{"compound": "Cu1 Ga2 In1 O4", "space_group": "#187", "method": "DFT (r2SCAN)", "mean atomic volume [Å3/atom]": 11.8}
{"compound": "As4 B2 Ba3", "space_group": "#19", "system": "at 8 GPa", "method": "DFT-PBEsol", "mean atomic volume [Å3/atom]": 24.0}
{"compound": "ordered Cd0.5Zn0.5S", "space_group": "#115", "method": "PBE+D4+SOC", "mean atomic volume [Å3/atom]": 22.1}
{"compound": "Ag1 S1 Te1 Y1", "space_group": "#160", "method": "SevenNet-l3i5 (machine-learned potential)", "mean atomic volume [Å3/atom]": 25.0}